First-principles data

MoOF adsorbed on the Mo(321) surface was studied in detailed balance with unit sticking on RPBE//rev-vdW-DF2 (remark: the same calculation in rev-vdW-DF2 missed its lab check on binding energies), where its log10 of the desorption rate constant in s⁻¹ at 200 °C equals -34.7, its log10 of the desorption rate constant in s⁻¹ at 300 °C equals -25.4 and its log10 of the desorption rate constant in s⁻¹ at 400 °C equals -18.9.